{"compound": "Co₂Fe₂N", "space_group": "P4/mmm", "system": "+1.6% (001) biaxial strain", "method": "r2SCAN meta-GGA", "net spin moment [μB/atom]": 1.8}
{"compound": "VHfS₄", "space_group": "P3̄m1", "method": "HSE06 hybrid DFT", "net spin moment [μB/atom]": 0.2}
{"compound": "Nb₂Ni₃O₈", "space_group": "C2/c", "method": "PBE+U", "net spin moment [μB/atom]": 0.0}
{"compound": "MnFePtNi9", "space_group": "P3m1", "method": "DFT (PBE)", "net spin moment [μB/atom]": 1.0}
{"compound": "RuCo3GeSi3", "space_group": "R3", "system": "+1.5% biaxial strain in the (0001) plane, other dimensions held", "method": "DFT (PBEsol)", "net spin moment [μB/atom]": 0.1}
{"compound": "NiCo₂Fe₂", "space_group": "I4mm", "method": "DFT-LDA", "net spin moment [μB/atom]": 1.8}
{"compound": "In₁₁Ni₁₅La₂", "space_group": "Cm", "method": "DFT (PBE)", "net spin moment [μB/atom]": 0.0}
{"compound": "PaCl₄", "space_group": "I4₁/amd", "method": "DFT-LDA", "net spin moment [μB/atom]": 0.2}